Calculated properties

Crystal & Symmetry & Case & measured & Method & Remark & Result \\
\hline
AgInSe2 & R-3m & - & AgInSe2 (I-42d): formation enthalpy -241.8 kJ/mol & r2SCAN & doubtful: it includes the strain energy of another functional's geometry & ΔEf -0.5 eV per atom \\
ordered Sn0.25Ge0.75Se0.5Te0.5 & Pm & -0.5% biaxial strain in the (001) plane & - & HSE06@PBE & - & calculated Eg 0.6 eV \\
Sn2S3Se & - & sheet, +1% biaxial strain in its plane & - & PET-OMat-S (machine-learned potential) & - & strain energy 1.979 meV per atom; mean normal membrane stress (tension positive) 0.766 N/m \\
TeMoO6 & P4mm & - & - & PBE & - & GH 103.5 GPa; VRH Young's modulus 256.2 GPa; stiffness matrix element C11 324.3 GPa; stiffness matrix element C12 183.5 GPa; stiffness matrix element C13 35.31 GPa; stiffness matrix element C33 325.4 GPa \\